Calculated properties

We ran MACE-MPA-0+D3(BJ) (machine-learned potential) on aluminum niobate (space group Pnc2) and found that its formation energy is -2.92 eV/atom.
We ran PBE+D3(BJ) on a 2D sheet of Sn₂TaHfS₈ (space group P2/m) (1L nanosheet) and found that its formation energy is -0.83 eV/atom.
We ran r2SCAN+D3(BJ)-ATM on WNbTaSe₂S₄ (space group Cm) (remark: doubtful: it includes the strain energy of another functional's geometry) and found that its formation energy is -1.07 eV/atom.
We ran PET-OMat-S (machine-learned potential) on Cu₂InSb (space group P6̄m2) and found that its formation energy is 0.00 eV/atom.
When OsRuB4 (space group Pmm2) is calculated with PBE (remark: doubtful: it includes the strain energy of another functional's geometry), the formation energy is -0.25 eV/atom.
When a 2D sheet of Ge₂NBr (space group Pmn2₁) (1L nanosheet) is calculated with r2SCAN (remark: doubtful: it includes the strain energy of another functional's geometry), the formation energy is -0.02 eV/atom.
We ran SevenNet-0 (machine-learned potential) on Li₄Ag₃NaS₄ (space group P4̄3m) and found that its formation energy is -0.79 eV/atom.
When TiZrSrBaO₆ (space group I4̄) is calculated with MACE-MPA-0 (machine-learned potential), the formation energy is -3.31 eV/atom.
We ran MACE-MPA-0+D3(BJ) (machine-learned potential) on CaSbAsO₆ (space group P312) and found that its formation energy is -2.08 eV/atom.
When Cd₄SeS₂Te (space group Pm) is calculated with PBE, the formation energy is -0.55 eV/atom.
We ran r2SCAN on PtSnSSe₃ (space group Pm) (remark: doubtful: it includes the strain energy of another functional's geometry) and found that its formation energy is -0.45 eV/atom.
When NiPtFe (space group P3m1) is calculated with PET-OMat-S (machine-learned potential), the formation energy is -0.07 eV/atom.
When InBi₂SbTe₆ (space group Pm) is calculated with PBE+D3(BJ), the formation energy is -0.20 eV/atom.
When Si₂CGe (space group R3m) is calculated with r2SCAN (remark: doubtful: it includes the strain energy of another functional's geometry), the formation energy is 0.35 eV/atom.
Measurements on Ta2O5 (phase not stated) find a formation enthalpy of -2048 kJ/mol (298 K). When Ta2O5 (space group Pmmn) is calculated with PBE, the formation energy is -2.88 eV/atom.
When a 2D sheet of indium monotelluride (space group P6₃/mmc) (1L nanosheet) is calculated with LDA (remark: doubtful: it includes the strain energy of another functional's geometry), the formation energy is -0.22 eV/atom.